DFT results

Calculations on a neutral In_i center in ordered In0.25Ga0.5Al0.25As [I-4] (supercell size: 40 atoms) with r²SCAN yield a maximum displacement of a host atom from its unrelaxed position of 1.485 Å.
With r²SCAN, we obtain for a neutral O_i center in nickel monoaluminide [P-3m1] (supercell size: 54 atoms) a maximum displacement of a host atom from its unrelaxed position of 0.189 Å.
With r²SCAN, we obtain for a neutral In interstitial in Sc6InS4 [P21/m] (44-atom cell) a maximum displacement of a host atom from its unrelaxed position of 1.206 Å.
With HSE06, we obtain for a neutral S_i center in Zn6S2SeTe3 [Cm] (supercell size: 36 atoms) a maximum displacement of a host atom from its unrelaxed position of 1.055 Å.
With r²SCAN, we obtain for a neutral C_i center in Ca3HfPd4 [P4/mmm] (supercell size: 32 atoms) a maximum displacement of a host atom from its unrelaxed position of 0.362 Å.
With r²SCAN, we obtain for a neutral N_i center in Ti3WMo2B4 [Amm2] (supercell size: 30 atoms) a maximum displacement of a host atom from its unrelaxed position of 0.267 Å.
With r2SCAN+D3(BJ), we obtain for a neutral Cu_i center in ordered MoS1.5Se0.5 [Pmc21] (supercell size: 24 atoms) a maximum displacement of a host atom from its unrelaxed position of 0.104 Å.
Calculations on a neutral O interstitial in Cd2SSe [R3m] (48-atom cell) with HSE06 yield a maximum displacement of a host atom from its unrelaxed position of 0.614 Å.
Calculations on a neutral C_i center in Hf2Ta2C3N [Pmmm] (supercell size: 32 atoms) with r²SCAN yield a maximum displacement of a host atom from its unrelaxed position of 0.757 Å.
Calculations on a neutral H_i center in BaPt3Cu2 [P6/mmm] (supercell size: 36 atoms) with r²SCAN yield a maximum displacement of a host atom from its unrelaxed position of 0.082 Å.
With r²SCAN, we obtain for a neutral V_Rh center (10-fold site) in La3Rh9B2Ge [P-3m1] (supercell size: 30 atoms) a maximum displacement of a host atom from its unrelaxed position of 0.443 Å.
With r²SCAN, we obtain for a neutral C_i center in ZrCo4Pd [F-43m] (supercell size: 24 atoms) a maximum displacement of a host atom from its unrelaxed position of 0.396 Å.
With r²SCAN, we obtain for a neutral In interstitial in LaAgIn5 [P4/mmm] (28-atom cell) a maximum displacement of a host atom from its unrelaxed position of 0.232 Å.
Calculations on a neutral Al_i center in Ni6AlTe2 [Cm] (supercell size: 36 atoms) with r²SCAN yield a maximum displacement of a host atom from its unrelaxed position of 2.351 Å.
Calculations on a neutral H_i center in TaW3S3Se5 [P3m1] (supercell size: 36 atoms) with r2SCAN+D3(BJ) yield a maximum displacement of a host atom from its unrelaxed position of 0.035 Å.
With r²SCAN, we obtain for a neutral V_F center in Cs2KMoF6 [Fm-3m] (supercell size: 30 atoms) a maximum displacement of a host atom from its unrelaxed position of 0.150 Å.